Computed values

Task: estimate the DD-PBE0 on HSE06 geometries result for the complex formed by a H interstitial defect and C on the N site in β-silicon nitride in No. 176 (charge -1, spin 1/2, on the N site with 3 Si at a mean 1.74 Å, about Cs symmetry, nucleus: N with 3 Si at 1.71 to 1.74 Å, 1.74 Å from the atom with the most spin, mean of 2 alike, the higher in isotropic coupling's size of 2 such) (remark: this charge is never the stable one).
Answer: ¹⁴N isotropic hyperfine coupling constant 43.5 MHz, ¹⁴N anisotropic hyperfine constant b (A∥ = a + 2b) 1.56 MHz, quadrupolar coupling constant C_Q for nitrogen-14 -2.11 MHz and spin density integrated over the atom's Voronoi cell 0.066 electrons